Simulation summary

According to RPBE on r2SCAN+rVV10 geometries, single Sc atom on free-standing monolayer 1H-MoTe$_{2}$ with one Te of the top layer substituted by O (remark: the same calculation in r2SCAN+rVV10 missed its lab check; at its deepest site the atom has taken the place of one Mo, which it pushed off) has an adsorption energy at the most stable site, relative to the isolated atom (positive = bound) of 3.74 eV and an energy relative to an adatom on the pristine sheet at its deepest site of -2.55 eV. According to r2SCAN ΔSCF, F on O's site next to a vacancy of O in wurtzite BeO (P63mc) (charge +1, atom: Be with 2 O at 1.60 Å and 1 F at 2.09 Å, 1.4 Å from the defect) (remark: such values missed their lab check, which had only other elements; functionals differ on Be's initial-state shifts) has an initial-state contribution to the Be 1s core-level shift relative to the perfect crystal of 1.26 eV and a screening contribution to the Be 1s binding-energy shift with respect to the pristine crystal of -0.71 eV. At the DD-r2SCAN level, the H$_{i}$–F$_{O}$ center in ordered Hf$_{0.5}$Zr$_{0.5}$O$_{2}$ (Pc) (at an O site coordinated by 1 Hf and 2 Zr (mean distance 2.11 Å), magnetic moment 1 μB in charge state +1 and 0 μB in charge state 0, metastable configuration in charge state 0) (remark: one charge is never the lowest (negative U); from an extrapolated curve; such values missed their lab check) shows an E(q = 0, R$_{eq}$ of q = +1) − E(q = 0, R$_{eq}$ of q = 0) of 1.18 eV and a Huang–Rhys factor on the q = 0 potential energy surface, starting from the q = +1 structure of 38. According to r2SCAN+rVV10, an MFM capacitor at V = 0 (film: Pca21 HfO$_{2}$ (001), both electrodes: Mo (110)) (8 cation planes thick, bcc Mo strained to fit the film, abrupt single-domain model, polarization counted from cubic fluorite, with 1/2 N added for each outermost cation at its top interface, polarized toward the top interface) (remark: not checked against measurements) has a zero-field out-of-plane polarisation of the structure at the film centre, referenced to the cubic fluorite phase of 54.4 μC/cm2, an electric displacement at the centre of the film of 54.3 μC/cm2, an out-of-plane strain ε$_{33}$ at the film's midplane (reference: bulk at the same in-plane lattice) of 0.0 % and a mean cation–anion relative polar displacement along the plane normal in the bulk of 0.29 Å. According to rev-vdW-DF2, the reaction Si2Cl6* → 2 SiCl3* on Ni/Si-terminated NiSi(111) precovered with 1.9 Me-amd per nm² (1.54 nm² cell, Me-amd: N,N'-dimethylacetamidinate) (remark: this method missed its lab check on clean surfaces' barriers; the search may have missed a lower arrangement of the layer; only an estimate, as no saddle converged) has an activation barrier relative to the adsorbed reactant of 0.69 eV and a transition-state energy relative to the gas-phase reactant of 0.02 eV. At the ωB97M-V//r2SCAN+rVV10 level, the reaction Hf(NMe2)2* + 2 F* → HfF2(NMe2)2(g) at the added Hf atom (originally bonded to 6 F) on (100) HfF$_{4}$ with one additional HfF$_{4}$ unit (surface unit cell of 1.52 nm²) (remark: not checked against measurements) shows an E$_{des}$(etch product) of 2.56 eV. According to PBEsol ΔSCF on r2SCAN+rVV10 geometries, an As atom (bonded to 3 H, and to Ti of the surface) of intact adsorbed AsH3 on clean (101) face of TiO$_{2}$ in the anatase structure (0.86 nm⁻² coverage) (remark: its lab check passed, but had no case like this; its calibration, in a metal, may not carry over) has an As 3d5/2 BE (vs. E$_{vac}$ of the adsorbate-free surface, one-point calibration to experiment) of 48.40 eV. According to r²SCAN, interstitial Ir in amorphous Y$_{2}$O$_{3}$ (q = -1, average of the lowest-energy sites of the cells) (remark: this method missed its lab check; a learned potential made the glass) has a shortest interatomic distance from Ir of 2.04 Å. At the r2SCAN ΔSCF on r2SCAN+rVV10 geometries level, an N atom (in C5H16NSi2; bonded to H and 2 Si, and to Al of the surface) of reacted SiMe3(NHSiMe3) (split into C5H16NSi2 (on Al and N) and CH3 (on Al)) on bare AlN(10-10) (coverage 0.59 per nm²) (remark: not checked against measurements; other products may be lower) shows a N 1s binding energy shift referenced to N bonded to H and 2 Si in gaseous SiMe3(NHSiMe3) of 0.87 eV, an initial-state part of the N 1s shift (relative to N bonded to H and 2 Si in gaseous SiMe3(NHSiMe3)) of 2.17 eV and a final-state (screening) part of the N 1s shift (relative to N bonded to H and 2 Si in gaseous SiMe3(NHSiMe3)) of -1.30 eV. At the r2SCAN+rVV10 level, a (001)-oriented ferroelectric PbTiO$_{3}$ film (P4mm) sandwiched between short-circuited VN(001) electrodes (16 cation planes thick, ending in TiO2 below and PbO above, rock-salt VN strained to fit the film, abrupt single-domain model, polarized away from the top interface, at the interface that the polarization points toward) (remark: not checked against measurements; the electrode is strained by up to 5.3%) shows an areal density of Ti(film)–V(electrode) contacts of 26.6 per nm², a shortest contact distance between film Ti and electrode V atoms of 2.73 Å and an interatomic distance averaged over Ti(film)···V(electrode) contacts of 2.73 Å. At the transition-state theory with Eckart tunneling on PBE0-D3(BJ)//ωB97X-D3(BJ) level, the gas-phase reaction between RuF5 and CH3 yielding RuF4 and CH3F by abstraction (remark: not checked against measurements; overstated, as the saddle lies below the reactants) shows a common logarithm of the high-pressure limiting rate coefficient in cm³ molecule⁻¹ s⁻¹ at 100 °C of -10.7, a common logarithm of the high-pressure limiting rate coefficient in cm³ molecule⁻¹ s⁻¹ at 200 °C of -11.2, a common logarithm of the high-pressure limiting rate coefficient in cm³ molecule⁻¹ s⁻¹ at 300 °C of -11.5 and a common logarithm of the high-pressure limiting rate coefficient in cm³ molecule⁻¹ s⁻¹ at 400 °C of -11.7. At the rev-vdW-DF2 level, the reaction SiH2I2* → SiHI2* + H* on Si-terminated PtSi(011) (axes b < a < c) precovered with 3.8 CH2CHCH2 per nm² (1.58 nm² cell) (remark: not checked against measurements) shows a surface reaction energy ΔE, each adsorbate in its own cell of -0.57 eV. At the optB86b-vdW on r2SCAN geometries level, Cd migration by the vacancy mechanism in TaN (P-62m) (on Ta's site, paired with a vacancy of Ta) (remark: not checked against measurements; may not be converged with the cell's size) shows a binding energy of the solute–vacancy pair (positive values mean binding) of 0.17 eV. According to RPBE//r2SCAN+rVV10, the ligand transfer F* + AlCl(CH3)2 → CH3* + AlFCl(CH3), which hands CH3 to a top Al atom (originally bonded to 6 F; already with 1 CH3 in place of as many F) on six-coordinate site of α-AlF$_{3}$(01$\bar{1}$2) (surface unit cell of 1.92 nm²) (remark: r2SCAN+rVV10 missed its lab check on barriers; a lower path may exist) has an intrinsic activation energy (relative to the adsorbed reactant) of 2.11 eV, an apparent activation barrier relative to the separated reactants of 1.22 eV and an activation energy of the reverse reaction, measured from the adsorbed products of 0.50 eV. According to optB86b-vdW on r2SCAN geometries, solute Os atoms in NbSi$_{2}$ (niobium disilicide) (P6$_{2}$22) (chemical potentials bounded by the elemental phases or spontaneous vacancy formation, competing compounds not considered) (remark: the same calculation in r2SCAN missed its lab check; this route is in doubt) has an activation energy for Nb-vacancy-mediated diffusion at equilibrium under Nb-rich conditions, referenced to the most stable site of 8.29 eV and an equilibrium activation energy for diffusion by the Nb vacancy mechanism, relative to its most stable site (Si-rich limit) of 6.69 eV. According to r²SCAN, Y at the Σ5 (001) twist GB in bcc Mo (solute swapped for a Mo atom 1.7 Å from the plane of the boundary, one per 0.99 nm² of boundary area) (remark: this method missed its lab check) has a ΔE$_{seg}$ (bulk Mo substitutional reference, negative = exothermic segregation) of -0.97 eV.